* clean Ru(0001), one impact of a neutral 5 eV Cl atom, θi = 0° from the normal, aim point 0.1 Å off the topmost Ru, impact parameter b = 0.10 Å (top Ru) and 1.48 Å (Ru, 2.0 Å deep), T_slab = 0 K: r2SCAN molecular dynamics (remark: not checked against measurements; one trajectory, not a mean) relaxed depth of the Cl that stays (below the host's highest atom, negative above it) -2.0 Å, number of the slab's bonds left broken (between the atoms that remain, after relaxing) 0.00